Calculated properties

wurtzite ZnO with Na on 4.17% of the cation sites and B on 4.17% of the cation sites, stress-free, one quasi-random Zn44Na2B2O48 cell
functional: r²SCAN+rVV10
remark: not checked against measurements
thickness-mode electromechanical coupling coefficient kt²: 7.8 %